Within r2SCAN, tetragonal HfPt7 [I4/mmm, No. 139] is found to have an electrons per atom (filled shells, Hf 5d) of 2.9, a band centre from the Fermi level (filled shells, Hf 5d) of -4.02 eV, an electrons per atom (filled shells, Pt 5d) of 8.9 and a band centre from the Fermi level (filled shells, Pt 5d) of -3.49 eV.
Within r2SCAN, orthorhombic Cs2Al2Si3O10 [Fdd2, No. 43] is found to have an electrons per atom (filled shells, O 2p) of 5.2 and a band centre from the valence band top (filled shells, O 2p) of -2.27 eV.
Within r2SCAN, orthorhombic La6Au2Zn [Immm, No. 71] is found to have an electrons per atom (filled shells, La 5d) of 2.3, a band centre from the Fermi level (filled shells, La 5d) of -1.34 eV, an electrons per atom (filled shells, La 4f) of 0.1, a band centre from the Fermi level (filled shells, La 4f) of -1.27 eV, an electrons per atom (filled shells, Au 5d) of 9.5 and a band centre from the Fermi level (filled shells, Au 5d) of -5.16 eV.
Within r2SCAN, Sr8Al [I4/mmm] is found to have an electrons per atom (filled shells, Al 3p) of 3.6 and a band centre from the Fermi level (filled shells, Al 3p) of -0.79 eV.
orthorhombic ZnBr2·2H2O [Immm, No. 71] was studied in r²SCAN+rVV10, where its electrons per atom (filled shells, Br 4p) equals 5.6 and its band centre from the valence band top (filled shells, Br 4p) equals -1.03 eV.
Within r2SCAN, tetragonal Y2ScPt7P3 [I-4m2, No. 119] is found to have an electrons per atom (filled shells, P 3p) of 3.7 and a band centre from the Fermi level (filled shells, P 3p) of -5.52 eV.
tetragonal LaPtGa3 [I-4m2, No. 119] was studied in r2SCAN, where its electrons per atom (filled shells, La 5d) equals 2.1, its band centre from the Fermi level (filled shells, La 5d) equals -2.33 eV, its electrons per atom (filled shells, La 4f) equals 0.2, its band centre from the Fermi level (filled shells, La 4f) equals -1.78 eV, its electrons per atom (filled shells, Pt 5d) equals 9.0 and its band centre from the Fermi level (filled shells, Pt 5d) equals -3.22 eV.
hexagonal La6PtBi2 [P-62m, No. 189] was studied in r²SCAN+rVV10, where its electrons per atom (filled shells, Bi 6s) equals 1.6, its band centre from the Fermi level (filled shells, Bi 6s) equals -10.84 eV, its electrons per atom (filled shells, Bi 6p) equals 3.5 and its band centre from the Fermi level (filled shells, Bi 6p) equals -2.49 eV.
Within r²SCAN+rVV10, triclinic C12H20 [P-1, No. 2] is found to have an electrons per atom (filled shells, C 2p) of 3.2, a band centre from the valence band top (filled shells, C 2p) of -4.90 eV, an electrons per atom (filled shells, H 1s) of 0.7 and a band centre from the valence band top (filled shells, H 1s) of -4.96 eV.
orthorhombic Sr2CdAsP [Cmc2_1, No. 36] was studied in r²SCAN+rVV10, where its electrons per atom (filled shells, P 3p) equals 4.8 and its band centre from the valence band top (filled shells, P 3p) equals -1.74 eV.
UPt2 [Cmcm] was studied in r2SCAN, where its electrons per atom (filled shells, U 6d) equals 2.7, its band centre from the Fermi level (filled shells, U 6d) equals -3.48 eV, its electrons per atom (filled shells, U 5f) equals 2.9, its band centre from the Fermi level (filled shells, U 5f) equals -0.98 eV, its electrons per atom (filled shells, Pt 5d) equals 8.8 and its band centre from the Fermi level (filled shells, Pt 5d) equals -3.64 eV.
Within r2SCAN, LaCu2GaSn [P4/nmm] is found to have an electrons per atom (filled shells, Sn 5p) of 3.1 and a band centre from the Fermi level (filled shells, Sn 5p) of -2.59 eV.